Simulation summary

Q: What does r²SCAN give for AgMgGaSe3 (Cm)?
A: The density is 4.78 g/cm^3, the decomposition energy (negative if stable) is 29 meV/atom and the cohesive energy is 3.32 eV/atom.

Task: estimate the r²SCAN result for Al<sub>4</sub>Ni<sub>15</sub>Nb (P4/mmm).
Answer: density 8.04 g/cm^3, decomposition energy (negative if stable) 1 meV/atom, cohesive energy 4.93 eV/atom and D(E<sub>F</sub>) 0.47 per eV per atom

Task: estimate the r²SCAN+rVV10 result for HfSe (P-6m2).
Answer: density 11.18 g/cm^3, decomposition energy (negative if stable) -70 meV/atom, cohesive energy 6.07 eV/atom and D(E<sub>F</sub>) 0.06 per eV per atom

Task: estimate the r²SCAN result for Mn<sub>5</sub>C<sub>2</sub> (C2/c).
Answer: density 6.85 g/cm^3, decomposition energy (negative if stable) 79 meV/atom, cohesive energy 4.48 eV/atom and D(E<sub>F</sub>) 0.37 per eV per atom
When it is measured, the density is 7.36 g/cm³ (X-ray).

Task: estimate the DFT-LDA result for InMgSr<sub>3</sub> (Cmcm).
Answer: density 3.83 g/cm^3, decomposition energy (negative if stable) 22 meV/atom and D(E<sub>F</sub>) 0.67 per eV per atom

Q: What does r²SCAN+rVV10 give for Ba2Si5N8 (Pmn21)?
A: The density is 4.66 g/cm^3, the decomposition energy (negative if stable) is -24 meV/atom and the cohesive energy is 5.91 eV/atom.

Q: What does r²SCAN give for Au4GeO4 (P42/n)?
A: The density is 10.86 g/cm^3, the decomposition energy (negative if stable) is 190 meV/atom and the cohesive energy is 3.68 eV/atom.

Task: estimate the r²SCAN result for YCu3Se3 (R-3).
Answer: density 6.21 g/cm^3, decomposition energy (negative if stable) 17 meV/atom and cohesive energy 4.21 eV/atom
Experimentally, YCu3Se3 (trigonal, P-3) has a density of 5.8 g/cm³ (X-ray).

Q: What does r²SCAN give for KCa2LaF8 (I4/mmm)?
A: The density is 3.77 g/cm^3, the decomposition energy (negative if stable) is 39 meV/atom and the cohesive energy is 5.43 eV/atom.

Task: estimate the r²SCAN+rVV10 result for AlSiS (R-3m).
Answer: density 2.25 g/cm^3, decomposition energy (negative if stable) 24 meV/atom and cohesive energy 4.56 eV/atom

Task: estimate the rev-vdW-DF2 result for Nd<sub>2</sub>CF<sub>2</sub> (P-3m1).
Answer: density 6.70 g/cm^3 and decomposition energy (negative if stable) -10 meV/atom

Q: What does r²SCAN give for Sr2LaBiO6 (P21/c)?
A: The density is 6.47 g/cm^3, the decomposition energy (negative if stable) is -16 meV/atom and the cohesive energy is 5.28 eV/atom.